DFT results

Compound, Symmetry, Method, Result
PrCo2Ni3, Pmma, r2SCAN, ΔH_f -0.08 eV atom⁻¹
Cu5Fe3O6Cl2, I-43m, r2SCAN, volume 12.9 Å^3/atom
Ti4As3, I-43d, PBE, ρ_calc 6.08 g/cc; formation energy ΔE_cp relative to the most competing phases 20 meV atom⁻¹; cohesive energy E_c 5.19 eV atom⁻¹; D(E_F) 0.88 per eV per atom
LuBi2O4Cl, P4/mmm, PBE, ΔH_f -1.99 eV atom⁻¹